Computed values

We ran r²SCAN on Mn5Al [P4/mmm] and found that its max. atomic moment is 3.74 Bohr magnetons, its magnetization is 0.00 T, its magnitude of the spin polarization at the Fermi level is 0.00 % and its magnetic energy difference ΔE = E_other − EFM (lowest-energy other order) is -167 meV per magnetic atom. When Mn2GaGe [I4mm] is calculated with r²SCAN, the K0 is 64 GPa.